Formula	System	Functional	R(Au-N_LG) in the reactant, LG = leaving group [angstrom]	Wiberg-Mayer bond order to the leaving group (total)	k_rel (relaxed force constant) of the bond undergoing dissociation [N/m]	q_Bader(LG), reactant (LG = leaving group) [e]	Bond snapping energy (electronic, unrelaxed fragments) [kJ mol⁻¹]
gas-phase reaction AuMe3(NCMe) → AuMe3 + MeCN	NCMe: acetonitrile	PBE0-D3(BJ)	2.092	0.25	120	0.10	100
gas-phase reaction AuCl(NH3) → AuCl + NH3	-	PBE0-D3(BJ)	2.073	0.39	192	0.23	198
gas-phase reaction AuCl(NCMe) → AuCl + MeCN	NCMe: acetonitrile	PBE0-D3(BJ)	1.959	0.44	232	0.09	186